Simulation summary

## amorphous Si4O5N2, one Ne atom, at one cell's bottleneck, in a ring of 6 Si, 3 N and 3 O atoms, centred 2.05 Å from the nearest atom of the undisturbed glass, closest contact Ne to O 2.38 Å, at the transition state
r2SCAN+rVV10 results
remark: a learned potential made the glass; the top is approximate, as no saddle converged
q_Bader(Ne): -0.04 e
max. atomic displ. (host atoms): 0.38 Å
host strain energy: 0.22 eV

## hydrogenated amorphous carbon (a-C:H) with 36% H (modelled as C96H54), one Ne atom, at one cell's bottleneck, in a ring of 21 C atoms, centred 1.44 Å from the nearest atom of the undisturbed glass, closest contact Ne to H 1.91 Å, at the transition state
r2SCAN+rVV10 results
remark: the glass is a bond-switching model
q_Bader(Ne): -0.04 e
max. atomic displ. (host atoms): 0.59 Å
host strain energy: 0.29 eV

## amorphous organosilicate dielectric (SiCOH) averaging 0.67 methyl groups per silicon atom (simulated as Si27C18O45H54), one Ne atom, one cell's permeation bottleneck, transition state, inside a 13 Si/13 O ring, center 1.42 Å from the nearest original glass atom position, tightest contact 2.31 Å from Ne to H
r2SCAN+rVV10 results
remark: the glass is a bond-switching model
q_Bader(Ne): -0.02 e
max. atomic displ. (host atoms): 1.44 Å
host strain energy: 0.15 eV

## amorphous H12Si108 (a-Si:H, 10 at.% H), one Ne atom, guest at the transition state, in the ring of 8 Si forming one cell's bottleneck, centered 1.15 Å from the nearest atom of the guest-free glass, with a closest Ne–H contact of 2.02 Å
r2SCAN+rVV10 results
remark: a learned potential made the glass; the top is approximate, as no saddle converged
q_Bader(Ne): -0.11 e
max. atomic displ. (host atoms): 0.89 Å
host strain energy: 0.73 eV

## amorphous sp²-bonded BN, one Ne atom, at one cell's lowest site, centred 2.9 Å from the nearest atom of the undisturbed glass, closest contact Ne to B 2.93 Å, at rest
r2SCAN+rVV10 results
remark: the glass is a bond-switching model; bonds of the glass change; counted from a lower form of the glass
q_Bader(Ne): -0.03 e
max. atomic displ. (host atoms): 1.43 Å
host strain energy: 0.00 eV

## SiCO glass without hydrogen (carbon content 9 at.%, represented by Si42C10O64), one Ne atom, transition state with closest guest–host pair Ne···O at 2.49 Å, in one cell's bottleneck, bounded by a ring of 9 Si plus 9 O and centred 2.44 Å from the nearest atom of the glass without the guest
r2SCAN+rVV10 results
remark: the glass is a bond-switching model
q_Bader(Ne): -0.02 e
max. atomic displ. (host atoms): 0.09 Å
host strain energy: 0.03 eV

## amorphous Si36O75H6 cell representing SiO2 with one OH per six silicon atoms, one Ne atom, one cell's permeation bottleneck, transition state, inside a 13 Si/13 O ring, center 1.86 Å from the nearest original glass atom position, tightest contact 2.26 Å from Ne to H
r2SCAN+rVV10 results
remark: the glass is a bond-switching model; the top is approximate, as no saddle converged
q_Bader(Ne): -0.03 e
max. atomic displ. (host atoms): 0.59 Å
host strain energy: 0.13 eV

## amorphous TiO2, one Ne atom, at one cell's bottleneck, in a ring of 4 Ti and 4 O atoms, centred 0.99 Å from the nearest atom of the undisturbed glass, closest contact Ne to O 2.19 Å, at the transition state
r2SCAN+rVV10 results
remark: a learned potential made the glass; bonds of the glass change
q_Bader(Ne): -0.06 e
max. atomic displ. (host atoms): 1.20 Å
host strain energy: 1.06 eV